MS-PBEl predicts that Pd2CoNiGe2 [P-4m2, no. 115] (remark: doubtful: it includes the strain energy of another functional's geometry) has an energy of mixing from PdNiGe and PdCoGe in the P4/nmm structure of -2.961 meV/atom.